Simulation summary

We ran a collision-limit estimate on PBE0-D3(BJ) on the gas-phase reaction YCl3(thf) → YCl3 + THF (thf: tetrahydrofuran) (remark: not checked against measurements) and found that its log10 of an upper bound on the high-pressure rate constant in s⁻¹ (200 °C) is 1.4, its log10 of an upper bound on the high-pressure rate constant in s⁻¹ (300 °C) is 4.2 and its log10 of an upper bound on the high-pressure rate constant in s⁻¹ (400 °C) is 6.2.
We ran a collision-limit estimate on ωB97M-V//PBE0-D3(BJ) on the gas-phase reaction CH3Br → CH3 + Br (remark: not checked against measurements) and found that its log10 of an upper bound on the high-pressure rate constant in s⁻¹ (200 °C) is -14.9, its log10 of an upper bound on the high-pressure rate constant in s⁻¹ (300 °C) is -9.4 and its log10 of an upper bound on the high-pressure rate constant in s⁻¹ (400 °C) is -5.5.
We ran a collision-limit estimate on CCSD(T)//PBE0-D3(BJ) on the gas-phase reaction GaH3(NMe3) → GaH3 + NMe3 (remark: not checked against measurements) and found that its log10 of an upper bound on the high-pressure rate constant in s⁻¹ (200 °C) is 5.2, its log10 of an upper bound on the high-pressure rate constant in s⁻¹ (300 °C) is 7.3 and its log10 of an upper bound on the high-pressure rate constant in s⁻¹ (400 °C) is 8.7.
We ran a collision-limit estimate on ωB97M(2)//PBE0-D3(BJ) on the gas-phase reaction PbF4 → PbF3 + F (remark: not checked against measurements) and found that its log10 of an upper bound on the high-pressure rate constant in s⁻¹ (200 °C) is -16.5, its log10 of an upper bound on the high-pressure rate constant in s⁻¹ (300 °C) is -10.5 and its log10 of an upper bound on the high-pressure rate constant in s⁻¹ (400 °C) is -6.3.
We ran a collision-limit estimate on PBE0-D3(BJ) on the gas-phase reaction [InH]2 → 2 InH (remark: not checked against measurements) and found that its log10 of an upper bound on the high-pressure rate constant in s⁻¹ (200 °C) is 2.2, its log10 of an upper bound on the high-pressure rate constant in s⁻¹ (300 °C) is 4.5 and its log10 of an upper bound on the high-pressure rate constant in s⁻¹ (400 °C) is 6.1.
When the gas-phase reaction GeCl3(Me-amd) → GeCl2(Me-amd) + Cl (Me-amd: N,N'-dimethylacetamidinato) is calculated with a collision-limit estimate on r2SCAN-D4//PBE0-D3(BJ) (remark: not checked against measurements), the log10 of an upper bound on the high-pressure rate constant in s⁻¹ (200 °C) is -21.5, the log10 of an upper bound on the high-pressure rate constant in s⁻¹ (300 °C) is -14.7 and the log10 of an upper bound on the high-pressure rate constant in s⁻¹ (400 °C) is -9.9.
We ran a collision-limit estimate on ωB97M-V//PBE0-D3(BJ) on the gas-phase reaction CuMe → Cu + Me (remark: not checked against measurements) and found that its log10 of an upper bound on the high-pressure rate constant in s⁻¹ (200 °C) is -10.7, its log10 of an upper bound on the high-pressure rate constant in s⁻¹ (300 °C) is -6.1 and its log10 of an upper bound on the high-pressure rate constant in s⁻¹ (400 °C) is -2.8.
We ran a collision-limit estimate on ωB97M(2)//PBE0-D3(BJ) on the gas-phase reaction HfCl3(OSiMe3) → HfCl3 + OSiMe3 (remark: not checked against measurements) and found that its log10 of an upper bound on the high-pressure rate constant in s⁻¹ (200 °C) is -46.5, its log10 of an upper bound on the high-pressure rate constant in s⁻¹ (300 °C) is -35.0 and its log10 of an upper bound on the high-pressure rate constant in s⁻¹ (400 °C) is -26.9.
We ran a collision-limit estimate on ωB97M(2)//PBE0-D3(BJ) on the gas-phase reaction ZnMe(OtBu) → Zn(OtBu) + Me (remark: not checked against measurements) and found that its log10 of an upper bound on the high-pressure rate constant in s⁻¹ (200 °C) is -17.7, its log10 of an upper bound on the high-pressure rate constant in s⁻¹ (300 °C) is -11.5 and its log10 of an upper bound on the high-pressure rate constant in s⁻¹ (400 °C) is -7.2.
When the gas-phase reaction CoCp(CO)(PH3) → CoCp(CO) + PH3 is calculated with a collision-limit estimate on ωB97M(2)//PBE0-D3(BJ) (remark: not checked against measurements; far from the other functionals), the log10 of an upper bound on the high-pressure rate constant in s⁻¹ (200 °C) is -9.6, the log10 of an upper bound on the high-pressure rate constant in s⁻¹ (300 °C) is -4.7 and the log10 of an upper bound on the high-pressure rate constant in s⁻¹ (400 °C) is -1.2.
When the gas-phase reaction WCl4(OiPr)2 → WCl4(OiPr) + OiPr is calculated with a collision-limit estimate on r2SCAN-D4//PBE0-D3(BJ) (remark: not checked against measurements), the log10 of an upper bound on the high-pressure rate constant in s⁻¹ (200 °C) is -12.0, the log10 of an upper bound on the high-pressure rate constant in s⁻¹ (300 °C) is -6.2 and the log10 of an upper bound on the high-pressure rate constant in s⁻¹ (400 °C) is -2.1.
We ran a collision-limit estimate on ωB97M(2)//PBE0-D3(BJ) on the gas-phase reaction AlMeCl2(CO) → AlMeCl2 + CO (remark: not checked against measurements; at the collision or kT/h limit) and found that its log10 of an upper bound on the high-pressure rate constant in s⁻¹ (300 °C) is 13.1.
We ran a collision-limit estimate on ωB97M-V//PBE0-D3(BJ) on the gas-phase reaction Ir(allyl)(CO)2 → Ir(allyl)(CO) + CO (remark: not checked against measurements) and found that its log10 of an upper bound on the high-pressure rate constant in s⁻¹ (200 °C) is -7.8, its log10 of an upper bound on the high-pressure rate constant in s⁻¹ (300 °C) is -3.3 and its log10 of an upper bound on the high-pressure rate constant in s⁻¹ (400 °C) is -0.1.
When the gas-phase reaction BMe2(NHEt) → BMe2 + NHEt is calculated with a collision-limit estimate on CCSD(T)//PBE0-D3(BJ) (remark: not checked against measurements), the log10 of an upper bound on the high-pressure rate constant in s⁻¹ (200 °C) is -40.5, the log10 of an upper bound on the high-pressure rate constant in s⁻¹ (300 °C) is -29.9 and the log10 of an upper bound on the high-pressure rate constant in s⁻¹ (400 °C) is -22.5.
When the gas-phase reaction SiMe3(iBu) → SiMe3 + iBu is calculated with a collision-limit estimate on PBE0-D3(BJ) (remark: not checked against measurements), the log10 of an upper bound on the high-pressure rate constant in s⁻¹ (200 °C) is -18.9, the log10 of an upper bound on the high-pressure rate constant in s⁻¹ (300 °C) is -12.1 and the log10 of an upper bound on the high-pressure rate constant in s⁻¹ (400 °C) is -7.3.
We ran a collision-limit estimate on ωB97M(2)//PBE0-D3(BJ) on the gas-phase reaction Si(NEt2)(OMe)3 → Si(OMe)3 + NEt2 (remark: not checked against measurements) and found that its log10 of an upper bound on the high-pressure rate constant in s⁻¹ (200 °C) is -27.0, its log10 of an upper bound on the high-pressure rate constant in s⁻¹ (300 °C) is -18.7 and its log10 of an upper bound on the high-pressure rate constant in s⁻¹ (400 °C) is -12.9.
When the gas-phase reaction SI → S + I is calculated with a collision-limit estimate on ωB97M-V//PBE0-D3(BJ) (remark: not checked against measurements; spin-orbit coupling is treated only roughly), the log10 of an upper bound on the high-pressure rate constant in s⁻¹ (200 °C) is -8.3, the log10 of an upper bound on the high-pressure rate constant in s⁻¹ (300 °C) is -4.2 and the log10 of an upper bound on the high-pressure rate constant in s⁻¹ (400 °C) is -1.4.
When the gas-phase reaction Si(OMe)3(OPh) → Si(OMe)3 + OPh is calculated with a collision-limit estimate on ωB97M-V//PBE0-D3(BJ) (remark: not checked against measurements), the log10 of an upper bound on the high-pressure rate constant in s⁻¹ (200 °C) is -30.3, the log10 of an upper bound on the high-pressure rate constant in s⁻¹ (300 °C) is -21.5 and the log10 of an upper bound on the high-pressure rate constant in s⁻¹ (400 °C) is -15.3.
We ran a collision-limit estimate on r2SCAN-D4//PBE0-D3(BJ) on the gas-phase reaction [InMe2(NMe2)]2 → 2 InMe2(NMe2) (remark: not checked against measurements) and found that its log10 of an upper bound on the high-pressure rate constant in s⁻¹ (200 °C) is -1.4, its log10 of an upper bound on the high-pressure rate constant in s⁻¹ (300 °C) is 2.3 and its log10 of an upper bound on the high-pressure rate constant in s⁻¹ (400 °C) is 4.8.
When the gas-phase reaction Ge(NEtMe)4 → Ge(NEtMe)3 + NEtMe is calculated with a collision-limit estimate on PBE0-D3(BJ) (remark: not checked against measurements), the log10 of an upper bound on the high-pressure rate constant in s⁻¹ (200 °C) is -10.3, the log10 of an upper bound on the high-pressure rate constant in s⁻¹ (300 °C) is -4.8 and the log10 of an upper bound on the high-pressure rate constant in s⁻¹ (400 °C) is -0.9.
We ran a collision-limit estimate on PBE0-D3(BJ) on the gas-phase reaction Bi(SMe)3 → Bi(SMe)2 + SMe (remark: not checked against measurements) and found that its log10 of an upper bound on the high-pressure rate constant in s⁻¹ (200 °C) is -4.5, its log10 of an upper bound on the high-pressure rate constant in s⁻¹ (300 °C) is -0.4 and its log10 of an upper bound on the high-pressure rate constant in s⁻¹ (400 °C) is 2.5.
When the gas-phase reaction [AlFCl2]2 → 2 AlFCl2 is calculated with a collision-limit estimate on PBE0-D3(BJ) (remark: not checked against measurements), the log10 of an upper bound on the high-pressure rate constant in s⁻¹ (200 °C) is -0.9, the log10 of an upper bound on the high-pressure rate constant in s⁻¹ (300 °C) is 2.7 and the log10 of an upper bound on the high-pressure rate constant in s⁻¹ (400 °C) is 5.3.
When the gas-phase reaction SnMeCl3 → SnMeCl2 + Cl is calculated with a collision-limit estimate on ωB97M(2)//PBE0-D3(BJ) (remark: not checked against measurements), the log10 of an upper bound on the high-pressure rate constant in s⁻¹ (200 °C) is -23.7, the log10 of an upper bound on the high-pressure rate constant in s⁻¹ (300 °C) is -16.5 and the log10 of an upper bound on the high-pressure rate constant in s⁻¹ (400 °C) is -11.4.
When the gas-phase reaction TaF4(NiPr2) → TaF4 + NiPr2 is calculated with a collision-limit estimate on CCSD(T)//PBE0-D3(BJ) (remark: not checked against measurements), the log10 of an upper bound on the high-pressure rate constant in s⁻¹ (200 °C) is -20.7, the log10 of an upper bound on the high-pressure rate constant in s⁻¹ (300 °C) is -13.6 and the log10 of an upper bound on the high-pressure rate constant in s⁻¹ (400 °C) is -8.6.
When the gas-phase reaction AsCl2(NEt2) → AsCl2 + NEt2 is calculated with a collision-limit estimate on r2SCAN-D4//PBE0-D3(BJ) (remark: not checked against measurements), the log10 of an upper bound on the high-pressure rate constant in s⁻¹ (200 °C) is -4.9, the log10 of an upper bound on the high-pressure rate constant in s⁻¹ (300 °C) is -0.6 and the log10 of an upper bound on the high-pressure rate constant in s⁻¹ (400 °C) is 2.4.
When the gas-phase reaction MoCl5(SMe2) → MoCl5 + Me2S is calculated with a collision-limit estimate on r2SCAN-D4//PBE0-D3(BJ) (remark: not checked against measurements), the log10 of an upper bound on the high-pressure rate constant in s⁻¹ (200 °C) is 9.3, the log10 of an upper bound on the high-pressure rate constant in s⁻¹ (300 °C) is 10.8 and the log10 of an upper bound on the high-pressure rate constant in s⁻¹ (400 °C) is 11.9.
When the gas-phase reaction GaEtCl2 → GaCl2 + Et is calculated with a collision-limit estimate on PBE0-D3(BJ) (remark: not checked against measurements), the log10 of an upper bound on the high-pressure rate constant in s⁻¹ (200 °C) is -12.0, the log10 of an upper bound on the high-pressure rate constant in s⁻¹ (300 °C) is -6.5 and the log10 of an upper bound on the high-pressure rate constant in s⁻¹ (400 °C) is -2.7.
We ran a collision-limit estimate on ωB97M(2)//PBE0-D3(BJ) on the gas-phase reaction InH3(PH3) → InH3 + PH3 (remark: not checked against measurements) and found that its log10 of an upper bound on the high-pressure rate constant in s⁻¹ (200 °C) is 11.3, its log10 of an upper bound on the high-pressure rate constant in s⁻¹ (300 °C) is 12.1 and its log10 of an upper bound on the high-pressure rate constant in s⁻¹ (400 °C) is 12.6.
When the gas-phase reaction CF3Cl → CF2Cl + F is calculated with a collision-limit estimate on ωB97M(2)//PBE0-D3(BJ) (remark: not checked against measurements), the log10 of an upper bound on the high-pressure rate constant in s⁻¹ (200 °C) is -38.0, the log10 of an upper bound on the high-pressure rate constant in s⁻¹ (300 °C) is -28.2 and the log10 of an upper bound on the high-pressure rate constant in s⁻¹ (400 °C) is -21.3.
When the gas-phase reaction HfCl3(NHtBu) → HfCl3 + NHtBu is calculated with a collision-limit estimate on ωB97M(2)//PBE0-D3(BJ) (remark: not checked against measurements), the log10 of an upper bound on the high-pressure rate constant in s⁻¹ (200 °C) is -29.0, the log10 of an upper bound on the high-pressure rate constant in s⁻¹ (300 °C) is -20.5 and the log10 of an upper bound on the high-pressure rate constant in s⁻¹ (400 °C) is -14.5.
We ran a collision-limit estimate on CCSD(T)//PBE0-D3(BJ) on the gas-phase reaction Zr(OH)2 → Zr(OH) + OH (remark: not checked against measurements; a ground state's spin is unsure) and found that its log10 of an upper bound on the high-pressure rate constant in s⁻¹ (200 °C) is -40.8, its log10 of an upper bound on the high-pressure rate constant in s⁻¹ (300 °C) is -30.6 and its log10 of an upper bound on the high-pressure rate constant in s⁻¹ (400 °C) is -23.5.
We ran a collision-limit estimate on ωB97M-V//PBE0-D3(BJ) on the gas-phase reaction ZnCl2(OH2) → ZnCl2 + H2O (remark: not checked against measurements) and found that its log10 of an upper bound on the high-pressure rate constant in s⁻¹ (200 °C) is 9.5, its log10 of an upper bound on the high-pressure rate constant in s⁻¹ (300 °C) is 10.5 and its log10 of an upper bound on the high-pressure rate constant in s⁻¹ (400 °C) is 11.2.